First-principles data

At the r2SCAN level, a Cl atom occupying an O lattice site (ClO) in baddeleyite (zirconium dioxide) (charge +3, on the O site with 3 Zr at 2.05 to 2.16 Å) (remark: metastable, as the same atoms form a lower defect) shows a ⟨q_Bader⟩ over 2 O atoms at 3.4 Å from the defect centre of -1.31 e, a Bader charge of one O atom 3.5 Å from the defect center of -1.31 e, a Bader charge of one O atom 4.2 Å from the defect center of -1.32 e and a Bader charge of one O atom 4.3 Å from the defect center of -1.33 e.